Calculated properties

crystal; symmetry; functional; result
Li3Cu4F12 (lithium copper fluoride); Im-3; r2SCAN meta-GGA; "bare conduction-electron plasma energy Ep 2.05 eV; lowest plasmon energy ħω_pl 1.57 eV; width Δ(ħω) of the transparency band above the plasmon 2.27 eV; solar absorptivity of the opaque material 65 %; T_lum (film thickness 10 nm) 92 %; mean imaginary dielectric constant ε₂ due to interband transitions at wavelengths of 800 to 2500 nm 2.8"
SrAg2ZnGa; Imm2; r2SCAN meta-GGA; "bare conduction-electron plasma energy Ep 5.45 eV; unscreened plasma energy (minimum over polarisation directions) 4.36 eV; lowest plasmon energy ħω_pl 10.07 eV; −ε1/ε2 at 633 nm 0.92; solar absorptivity of the opaque material 27 %; T_lum (film thickness 10 nm) 30 %"
intermetallic AgGaAl4; P2/c; r2SCAN meta-GGA; "bare conduction-electron plasma energy Ep 8.15 eV; unscreened plasma energy (minimum over polarisation directions) 7.26 eV; lowest plasmon energy ħω_pl 14.81 eV; −ε1/ε2 at 633 nm 1.5; solar absorptivity of the opaque material 14 %; T_lum (film thickness 10 nm) 8 %"
intermetallic MgPd14Ga; P4/mmm; r2SCAN meta-GGA; "bare conduction-electron plasma energy Ep 4.66 eV; unscreened plasma energy (minimum over polarisation directions) 4.21 eV; −ε1/ε2 at 633 nm 0.69; solar absorptivity of the opaque material 29 %; T_lum (film thickness 10 nm) 24 %; width of the energy range where the principal components of Re ε differ in sign 0.00 eV"